First-principles data

Cs3Rb3Cl3I2Br (space group Cmm2) was studied in GGA-PBEsol, where its CBM effective mass equals 0.31 m0. Within SevenNet-0+D3(BJ) (machine-learned potential), In2AlN2As (space group Cm) is found to have a heat of formation of -0.16 eV per atom. Within GGA-PBEsol, a B substitutional on C (B_C) (site 2 of 4) in NbSi3C4 (space group P3m1) (1 in 16) is found to have a substitution energy of 0.85 eV. A 2D slab of TaAsCl (space group R3m) (3 layers) was studied in PBE+D3(BJ), where its cleavage energy equals 0.55 J/m2. The (100) facet of WGeSi (space group Cmcm) (9.2 Å film) was studied in PET-OMat-S (machine-learned potential), where its E_surf equals 1.70 J/m2. Within GGA-PBE, the (11-20) surface of PtZnSn2 (space group P-3m1) (6.6 Å film) is found to have an E_surf of 0.74 J/m2. Within GGA-PBEsol, a C substitutional on N (C_N) (site 3 of 8) in YAl3N4 (space group Cm) (12.5% C) is found to have a calculated maximum gap around the Fermi energy of 1.803 eV and a calculated gap between the highest occupied and lowest unoccupied levels of 0.000 eV. Within r²SCAN, the (010) facet of HfTa2NbC4 (space group C2/m) (6.3 Å film) is found to have a work function Φ of 3.91 eV. The (100) surface of Sc2AlN3 (space group Cmc21) (5.3 Å film) was studied in GGA-PBEsol, where its avg. NN distance rNN equals 1.966 Å, its z_max − z_min of the slab's atomic positions equals 3.392 Å and its shortest nearest-neighbor distance equals 1.917 Å. A 2D slab of In6TeS2Se3 was studied in revPBE (remark: doubtful), where its ionisation energy equals 5.89 eV. Within PBE+D3(BJ), an Al substitutional on Sn (Al_Sn) in NbSnS4 (space group P-3m1) (1 in 4) is found to have an average DOS within approximately ±0.4 eV of the Fermi level of 0.433 states/eV per atom. Within MACE-MPA-0 (machine-learned potential), CoPdGeSi (space group P4mm) (remark: without LO-TO splitting) is found to have a highest phonon wavenumber at q = 0 (without LO–TO splitting) of 327 cm⁻¹.